When MnRhGe (101) (Ima2) (terminated by RhGe over MnRh and, on the other side, terminated by 2 Ge over Mn) is calculated with DFT-r2SCAN, the mean surface energy is 1.45 J/m² and the mean tensile surface stress averaged over directions is 1.6 N/m. We ran DFT-r2SCAN on a neutral missing vanadium atom in VIr3 (Pm-3m) (under vanadium-rich conditions) and found that its unrelaxed formation energy is 3.59 eV and its change of net moment is 0.0 μB.